Calculations on an unsupported 6-cation-layer (001) slab cleaved from ferroelectric o-HfO2 (Pca21) (polar axis c, 1×2 cell, with 2 × (OH⁻ added on the positive face and H⁺ added on the negative face), doped with 1 N for O and 1 F for O per 52 Å² cell, dopants in the outermost cation layer at the polarization's positive face) with r2SCAN on r2SCAN+rVV10 geometries (remark: not checked against measurements; includes a lasting rearrangement of the host; sensitive to the arrangement of H) yield a change on doping in the vacuum-level step (polarization's positive face minus polarization's negative face) of -0.56 eV.
With r2SCAN+rVV10, we obtain for an unsupported 6-cation-layer (111) slab cleaved from ferroelectric o-HfO2 (Pca21) (polar c axis, 1 OH⁻ and 1 H⁺ on the positive and negative faces respectively, doping 2 Gd_Hf and 1 O vacancy per 45 Å², dopants at the negative-face surface cation layer) (remark: not checked against measurements; includes a lasting rearrangement of the host; sensitive to the arrangement of H) a change on doping in the vacuum-level step (polarization's positive face minus polarization's negative face) of 1.00 eV.
With LDA on r2SCAN+rVV10 geometries, we obtain for an unsupported 6-cation-layer (111) slab cleaved from ferroelectric o-HfO2 (Pca21) (polar axis: c, cell: 1x2 (90 Å²), adsorbates per cell: 2 each of OH⁻ (positive face) and H⁺ (negative face), dopants per cell: 2 La on Hf sites (middle layers), O vacancies per cell: 1) (remark: not checked against measurements; sensitive to the arrangement of H; its sign can depend on which middle layer the dopants took) a change on doping in the vacuum-level step (polarization's positive face minus polarization's negative face) of -0.89 eV.
Calculations on an unsupported 6-cation-layer (001) slab cleaved from ferroelectric o-ZrO2 (Pca21) (polar axis: c, cell: 1x2 (53 Å²), adsorbates per cell: 2 each of OH⁻ (positive face) and H⁺ (negative face), dopants per cell: 2 Gd on Zr sites (middle layers), O vacancies per cell: 1) with PBEsol on r2SCAN+rVV10 geometries (remark: not checked against measurements; the doped film is only metastable; includes a rearrangement of a face; sensitive to the arrangement of H; its sign can depend on which middle layer the dopants took) yield a change on doping in the vacuum-level step (polarization's positive face minus polarization's negative face) of -1.32 eV.